First-principles data

We ran r2SCAN on Al4Si in I4/m and found that its ρ<sub>calc</sub> is 2.94 g/cm³, its E<sub>compound</sub> − E<sub>competing</sub> phases is 119 meV per atom, its atomisation energy per atom is 3.70 eV/atom and its electronic DOS g(E<sub>F</sub>) is 0.40 per eV per atom.
We ran r2SCAN+rVV10 on rhombohedral Be<sub>3</sub>P<sub>2</sub> in R32 and found that its ρ<sub>calc</sub> is 2.36 g/cm³, its atomisation energy per atom is 3.95 eV/atom and its electronic DOS g(E<sub>F</sub>) is 0.017 per eV per atom. As measured, Be3P2 (α, Ia-3) has a density of 2.25 g/cm³.
We ran r2SCAN on monoclinic LiN<sub>3</sub>Ti<sub>2</sub> in C2/m and found that its ρ<sub>calc</sub> is 4.29 g/cm³, its E<sub>compound</sub> − E<sub>competing</sub> phases is 18 meV per atom, its atomisation energy per atom is 5.82 eV/atom and its electronic DOS g(E<sub>F</sub>) is 0.01 per eV per atom.
We ran r2SCAN on tetragonal S<sub>3</sub>SiY<sub>4</sub> in I4/mmm and found that its ρ<sub>calc</sub> is 4.49 g/cm³, its E<sub>compound</sub> − E<sub>competing</sub> phases is -9 meV per atom and its electronic DOS g(E<sub>F</sub>) is 0.31 per eV per atom.
We ran r2SCAN on orthorhombic As<sub>6</sub>Ba<sub>3</sub>Fe<sub>4</sub>Li<sub>2</sub> in Fmmm and found that its ρ<sub>calc</sub> is 5.46 g/cm³, its atomisation energy per atom is 3.84 eV/atom and its electronic DOS g(E<sub>F</sub>) is 0.03 per eV per atom.
We ran r2SCAN+rVV10 on rhombohedral GePbTe<sub>2</sub> in R3m and found that its ρ<sub>calc</sub> is 7.28 g/cm³, its E<sub>compound</sub> − E<sub>competing</sub> phases is 45 meV per atom and its atomisation energy per atom is 3.26 eV/atom.
When Sr2NdO3 in Immm is calculated with r2SCAN+rVV10, the ρ<sub>calc</sub> is 6.20 g/cm³, the E<sub>compound</sub> − E<sub>competing</sub> phases is 54 meV per atom and the electronic DOS g(E<sub>F</sub>) is 0.24 per eV per atom.
When tetragonal CrMn<sub>2</sub>O<sub>6</sub> in P4<sub>2</sub>/mnm is calculated with r2SCAN+U, the ρ<sub>calc</sub> is 5.12 g/cm³ and the E<sub>compound</sub> − E<sub>competing</sub> phases is 14 meV per atom.
We ran PBEsol on tetragonal BaN<sub>4</sub> in I4/mmm and found that its ρ<sub>calc</sub> is 3.65 g/cm³, its E<sub>compound</sub> − E<sub>competing</sub> phases is 72 meV per atom and its electronic DOS g(E<sub>F</sub>) is 0.65 per eV per atom.
When rhombohedral N<sub>18</sub>Sc<sub>8</sub>Ti<sub>9</sub>Zn in R-3m is calculated with r2SCAN, the ρ<sub>calc</sub> is 4.88 g/cm³, the E<sub>compound</sub> − E<sub>competing</sub> phases is 30 meV per atom, the atomisation energy per atom is 6.43 eV/atom and the electronic DOS g(E<sub>F</sub>) is 0.32 per eV per atom.
When hexagonal N<sub>3</sub>V<sub>4</sub>Zn in P-6m2 is calculated with r2SCAN, the ρ<sub>calc</sub> is 6.51 g/cm³, the E<sub>compound</sub> − E<sub>competing</sub> phases is 97 meV per atom, the atomisation energy per atom is 5.31 eV/atom and the electronic DOS g(E<sub>F</sub>) is 0.28 per eV per atom.
We ran r2SCAN+rVV10 on tetragonal ordered Cs<sub>2</sub>Cd<sub>0.5</sub>Zn<sub>0.5</sub>Sn in P4<sub>2</sub>/m and found that its ρ<sub>calc</sub> is 4.36 g/cm³, its E<sub>compound</sub> − E<sub>competing</sub> phases is 48 meV per atom and its atomisation energy per atom is 1.87 eV/atom.
When monoclinic As<sub>2</sub>CaO<sub>6</sub> in C2/c is calculated with r2SCAN, the ρ<sub>calc</sub> is 3.50 g/cm³, the E<sub>compound</sub> − E<sub>competing</sub> phases is 77 meV per atom and the atomisation energy per atom is 4.62 eV/atom.
We ran PBEsol on tetragonal B<sub>4</sub>Hf in P4/mbm and found that its ρ<sub>calc</sub> is 8.10 g/cm³, its E<sub>compound</sub> − E<sub>competing</sub> phases is 357 meV per atom and its electronic DOS g(E<sub>F</sub>) is 0.19 per eV per atom.
We ran r2SCAN on Zn2GeO4 in R-3 and found that its ρ<sub>calc</sub> is 4.78 g/cm³, its E<sub>compound</sub> − E<sub>competing</sub> phases is 8 meV per atom and its atomisation energy per atom is 4.34 eV/atom. Experimentally, it has a density of 4.823 g/cm³ (R-3).
When hexagonal KMo<sub>3</sub>O<sub>8</sub>Sc in P6<sub>3</sub>mc is calculated with r2SCAN+U, the ρ<sub>calc</sub> is 4.04 g/cm³ and the E<sub>compound</sub> − E<sub>competing</sub> phases is 258 meV per atom.
We ran r2SCAN+rVV10 on α-Bi<sub>2</sub>O<sub>5</sub>Se in Aem2 and found that its ρ<sub>calc</sub> is 7.61 g/cm³, its E<sub>compound</sub> − E<sub>competing</sub> phases is -52 meV per atom and its atomisation energy per atom is 4.01 eV/atom.
We ran r2SCAN+U on NaAg3Bi2Ni4V6O24 in I212121 and found that its ρ<sub>calc</sub> is 5.80 g/cm³ and its E<sub>compound</sub> − E<sub>competing</sub> phases is 16 meV per atom.
We ran r2SCAN on orthorhombic HgInSbTe in I2<sub>1</sub>2<sub>1</sub>2<sub>1</sub> and found that its ρ<sub>calc</sub> is 6.56 g/cm³, its E<sub>compound</sub> − E<sub>competing</sub> phases is 11 meV per atom and its atomisation energy per atom is 2.15 eV/atom.
We ran r2SCAN+rVV10 on Cu3Sn2Sb in P63/mmc and found that its ρ<sub>calc</sub> is 8.19 g/cm³, its E<sub>compound</sub> − E<sub>competing</sub> phases is 6 meV per atom, its atomisation energy per atom is 3.69 eV/atom and its electronic DOS g(E<sub>F</sub>) is 0.37 per eV per atom.
When tetragonal Cu<sub>2</sub>MoO<sub>4</sub> in P4/nbm is calculated with r2SCAN+U, the ρ<sub>calc</sub> is 5.09 g/cm³.
When Ti3N2Se in P63/mmc is calculated with r2SCAN, the ρ<sub>calc</sub> is 5.89 g/cm³, the E<sub>compound</sub> − E<sub>competing</sub> phases is 139 meV per atom, the atomisation energy per atom is 5.96 eV/atom and the electronic DOS g(E<sub>F</sub>) is 0.59 per eV per atom.
When AlB2-type NbB2 in P6/mmm is calculated with r2SCAN, the ρ<sub>calc</sub> is 6.87 g/cm³, the E<sub>compound</sub> − E<sub>competing</sub> phases is 2 meV per atom, the atomisation energy per atom is 7.03 eV/atom and the electronic DOS g(E<sub>F</sub>) is 0.33 per eV per atom. In experiments on it, the density is 6.97 g/cm³ (hexagonal) and the cohesive energy is 7.05 eV per atom (hexagonal, atomization energy from thermochemical data at 298 K).
We ran r2SCAN+U on rhombohedral BiFeO<sub>6</sub>SrTi in R3 and found that its ρ<sub>calc</sub> is 6.65 g/cm³ and its E<sub>compound</sub> − E<sub>competing</sub> phases is 21 meV per atom.
When Ca2YCu2Si2S in P63/mmc is calculated with r2SCAN, the ρ<sub>calc</sub> is 3.92 g/cm³, the E<sub>compound</sub> − E<sub>competing</sub> phases is 27 meV per atom, the atomisation energy per atom is 4.58 eV/atom and the electronic DOS g(E<sub>F</sub>) is 0.27 per eV per atom.
When tetragonal ordered Cs<sub>0.5</sub>Rb<sub>0.5</sub>Pb in I4<sub>1</sub>/acd is calculated with r2SCAN+rVV10, the ρ<sub>calc</sub> is 5.88 g/cm³, the E<sub>compound</sub> − E<sub>competing</sub> phases is 11 meV per atom and the atomisation energy per atom is 2.32 eV/atom.
We ran LDA on tetragonal Pd<sub>7</sub>Zn<sub>3</sub> in P4/mmm and found that its ρ<sub>calc</sub> is 11.49 g/cm³, its E<sub>compound</sub> − E<sub>competing</sub> phases is 15 meV per atom and its electronic DOS g(E<sub>F</sub>) is 0.41 per eV per atom.
When trigonal CrNbO<sub>6</sub>Pt in P312 is calculated with r2SCAN, the ρ<sub>calc</sub> is 7.59 g/cm³, the E<sub>compound</sub> − E<sub>competing</sub> phases is 48 meV per atom and the atomisation energy per atom is 5.60 eV/atom.
When β-O<sub>2</sub>Se is calculated with r2SCAN+rVV10, the ρ<sub>calc</sub> is 4.41 g/cm³, the E<sub>compound</sub> − E<sub>competing</sub> phases is -194 meV per atom and the atomisation energy per atom is 3.55 eV/atom. As measured, O2Se (selenolite, P42/mbc) has a density of 4.162 g/cm³.
We ran r2SCAN on trigonal H<sub>4</sub>Si<sub>3</sub> in P3 and found that its ρ<sub>calc</sub> is 1.46 g/cm³, its E<sub>compound</sub> − E<sub>competing</sub> phases is 69 meV per atom and its atomisation energy per atom is 3.27 eV/atom.
We ran r2SCAN on hexagonal Mg<sub>2</sub>NSb in P6<sub>3</sub>/mmc and found that its ρ<sub>calc</sub> is 4.59 g/cm³, its E<sub>compound</sub> − E<sub>competing</sub> phases is 33 meV per atom, its atomisation energy per atom is 3.35 eV/atom and its electronic DOS g(E<sub>F</sub>) is 0.10 per eV per atom.
When Nd2B5C3 in Amm2 is calculated with r2SCAN, the ρ<sub>calc</sub> is 5.48 g/cm³, the E<sub>compound</sub> − E<sub>competing</sub> phases is 108 meV per atom and the electronic DOS g(E<sub>F</sub>) is 0.13 per eV per atom.